Computed values

amorphous HfO2 on amorphous In3GaZn2O8, Hf atom (bonded to 6 O at 2.05 to 2.14 Å; 2.3 Å from the defect's centre; 1.2 Å into the amorphous HfO2 from the interface) at an O vacancy (charge +2; 0.7 Å into the amorphous In3GaZn2O8 from the interface) in a stack by PBEsol ΔSCF on HSE06 geometries (remark: atoms' shifts narrowly missed their lab check; one small model of the interface; the frozen core made Hf's shifts 21% too large in test molecules) => defect-induced shift in the Hf 4f binding energy of the same atom 0.42 eV, Hf 4f chemical shift due to initial-state effects, relative to the same atom in the defect-free system 0.42 eV, Hf 4f chemical shift due to final-state effects, relative to the same atom in the defect-free system 0.00 eV
baddeleyite-type hafnium dioxide, (Ba_Hf–N_O) defect complex, charge -1, on the O site with 3 Hf at 2.04 to 2.14 Å, atom: Hf with 6 O at 1.99 to 2.79 Å and 1 N at 2.06 Å, 2.1 Å from the defect by r2SCAN ΔSCF (remark: such values missed their lab check, which had only other elements; the frozen core may make Hf's shifts 10 to 20% too large) => EB(Hf 4f) − EB(Hf 4f, perfect crystal) -0.44 eV, initial-state Hf 4f binding-energy shift with respect to the pristine crystal -0.37 eV, screening contribution to the Hf 4f binding-energy shift with respect to the pristine crystal -0.07 eV
HfO2 on InGaZn4O7 (both amorphous), Hf atom (bonded to 7 O at 2.01 to 2.71 Å; 2.7 Å from the defect's centre; 3.9 Å into the amorphous HfO2 from the interface) at interstitial H (charge +1; 1.8 Å into the amorphous HfO2 from the interface) in a stack by r2SCAN ΔSCF on HSE06 geometries (remark: atoms' shifts narrowly missed their lab check; one small model of the interface; the frozen core made Hf's shifts 21% too large in test molecules) => EB − ⟨EB⟩ for Hf 4f (average taken inside the amorphous HfO2 without the defect) 0.55 eV
β-gallia, (Hf_Ga–V_Ga) defect complex, charge -2, on the Ga site with 4 O at 1.84 to 1.87 Å, atom: Hf with 6 O at 2.04 to 2.08 Å, part of the defect by HSE06 ΔSCF on r2SCAN geometries (remark: such values missed their lab check, which had only other elements; the frozen core may make Hf's shifts 10 to 20% too large) => Hf 4f core-level shift with respect to Hf_Ga in the +1 charge state -1.76 eV